adsorbate-free α-quartz SiO2(0001) closed by ≡Si-O-Si≡ bridges, band of the symmetric C-H stretch of CH3 bonded to N (2 modes per cell) at the reacting site after the step SiMe3(NMe2) → SiMe3* + NMe2*, 1.4 nm² cell | DFT-PBEsol (remark: not checked against measurements; the product may have lower forms; rough, from few k-points) | infrared intensity per cell, sum of the two in-plane polarizations: 63 km/mol